With PBE+D3(BJ), we obtain for HfZrSSe₃ in P3m1 (-1.5% biaxial strain in the (0001) plane) an energy relative to the unstrained cell of 5.070 meV/atom and a mean in-plane stress, positive in tension of -2.266 GPa.

Calculations on Ta3NbN4O4 in Cm with DFT (PBEsol) yield a mean electron effective mass of 1.20 electron masses.

With DFT (PBE), we obtain for KLaTi₂O₆ in Amm2 (+2% uniaxial strain along [001], other dimensions held) a lowest optical phonon at the zone centre (negative if imaginary) of 67.82 cm⁻¹, a mean electronic relative permittivity of 5.882 and a long-wavelength refractive index (mean over directions) of 2.425.

Calculations on CGeSi₁₄ in P4̄2m with HSE06@PBE yield a calculated band gap of 0.69 eV.